Computed values

* cubic AlAs, Si_As: r2SCAN meta-GGA Si–Al nearest-neighbour bond length for charge 0 2.51 Å, Si displacement from the ideal lattice site, charge state 0 0.03 Å